r2SCAN+rVV10 run on bare (010) surface of NiSi (space group Pnma, b < a and b < c), surface Si atom (bonded to 4 Ni and Si, and to F of the adsorbate; 0.1 Å above the adsorbate-free surface's top heavy atom; one of 2 alike) beside reacted SF4 (split into F2S (on Ni) and 2 × F (on Si)), θ = 0.89 nm⁻² (remark: the thin slab distorts; the surface is metastable, as it has a lower form; other products may be lower) finished: shortest Si–Ni bond = 2.26 Å, longest Si-Ni bond distance = 2.43 Å, silicon–silicon bond length = 2.48 Å, distance from surface Si to the bonded F atom of the adsorbate = 1.61 Å